{"compound": "a-SiO2 terminated by OH at an areal density of 4.1 nm⁻²", "system": "band of the symmetric Si-O stretch of O bonded to two Si (mixed with the motion of the slab's own bonds; rock of CH2 bonded to C and Si; one mode per cell) at the reacting site before the step O-H* + O-Si(nPr)Cl2* → (O)2Si(nPr)Cl* + HCl (earlier: Si(nPr)Cl3 binds at O-H and loses Cl as HCl), 1.5 nm² cell", "method": "GGA-PBEsol", "remark": "such values missed their lab check in r2SCAN+rVV10; one small patch, and a learned potential made the glass; less sure, as it couples to atoms that were held", "harmonic wavenumber [cm-1]": 697}